{"formula": "Ti2Ni", "sg": "Fd-3m", "xc": "r2SCAN", "R at λ = 450 nm [%]": 57, "R at λ = 550 nm [%]": 53, "R at λ = 633 nm [%]": 52, "R at λ = 650 nm [%]": 53}
{"formula": "Sc2ZrCo", "sg": "Pnma, No. 62", "xc": "r2SCAN", "R at λ = 450 nm [%]": 53, "R at λ = 550 nm [%]": 54, "R at λ = 633 nm [%]": 56, "R at λ = 650 nm [%]": 56}
{"formula": "Ba2Co2Ge2C", "sg": "P-1", "xc": "r2SCAN", "R at λ = 450 nm [%]": 38, "R at λ = 550 nm [%]": 40, "R at λ = 633 nm [%]": 43, "R at λ = 650 nm [%]": 43}
{"formula": "VMoCo6", "sg": "P-6m2, No. 187", "xc": "r2SCAN", "R at λ = 450 nm [%]": 71, "R at λ = 550 nm [%]": 71, "R at λ = 633 nm [%]": 70, "R at λ = 650 nm [%]": 70}
{"formula": "CaPtCuGa2", "sg": "P4/nmm, No. 129", "xc": "r2SCAN", "R at λ = 450 nm [%]": 67, "R at λ = 550 nm [%]": 63, "R at λ = 633 nm [%]": 70, "R at λ = 650 nm [%]": 71}
{"formula": "BaMgPd2", "sg": "R-3m", "xc": "r2SCAN", "R at λ = 450 nm [%]": 42, "R at λ = 550 nm [%]": 42, "R at λ = 633 nm [%]": 45, "R at λ = 650 nm [%]": 47}
{"formula": "BaPt2In2", "sg": "I4/mmm, No. 139", "xc": "r2SCAN", "R at λ = 450 nm [%]": 48, "R at λ = 550 nm [%]": 44, "R at λ = 633 nm [%]": 57, "R at λ = 650 nm [%]": 60}
{"formula": "FeNi", "sg": "P-6m2, No. 187", "xc": "r2SCAN", "R at λ = 450 nm [%]": 61, "R at λ = 550 nm [%]": 55, "R at λ = 633 nm [%]": 62, "R at λ = 650 nm [%]": 64}
{"formula": "NiB", "sg": "Pnma", "xc": "r2SCAN", "R at λ = 450 nm [%]": 46, "R at λ = 550 nm [%]": 48, "R at λ = 633 nm [%]": 50, "R at λ = 650 nm [%]": 50}
{"formula": "MgAg9In2", "sg": "P4/mmm, No. 123", "xc": "r2SCAN", "R at λ = 450 nm [%]": 59, "R at λ = 550 nm [%]": 84, "R at λ = 633 nm [%]": 88, "R at λ = 650 nm [%]": 88}
{"formula": "LaMg4Zn2", "sg": "Cmmm", "xc": "r2SCAN", "R at λ = 450 nm [%]": 65, "R at λ = 550 nm [%]": 67, "R at λ = 633 nm [%]": 67, "R at λ = 650 nm [%]": 67}
{"formula": "Y4PdIn12", "sg": "Im-3m, No. 229", "xc": "r2SCAN", "R at λ = 450 nm [%]": 66, "R at λ = 550 nm [%]": 69, "R at λ = 633 nm [%]": 68, "R at λ = 650 nm [%]": 67}
{"formula": "Ag3Zn4", "sg": "I4/mmm, No. 139", "xc": "r2SCAN", "R at λ = 450 nm [%]": 69, "R at λ = 550 nm [%]": 71, "R at λ = 633 nm [%]": 70, "R at λ = 650 nm [%]": 69}
{"formula": "Ca5Ga2Sn5", "sg": "C2/m, No. 12", "xc": "r2SCAN", "R at λ = 450 nm [%]": 55, "R at λ = 550 nm [%]": 56, "R at λ = 633 nm [%]": 57, "R at λ = 650 nm [%]": 57}
{"formula": "ZrNbPd14", "sg": "P4/mmm, No. 123", "xc": "r2SCAN", "R at λ = 450 nm [%]": 60, "R at λ = 550 nm [%]": 63, "R at λ = 633 nm [%]": 62, "R at λ = 650 nm [%]": 63}
{"formula": "MgRuIn2", "sg": "Cmcm, No. 63", "xc": "r2SCAN", "R at λ = 450 nm [%]": 45, "R at λ = 550 nm [%]": 48, "R at λ = 633 nm [%]": 55, "R at λ = 650 nm [%]": 56}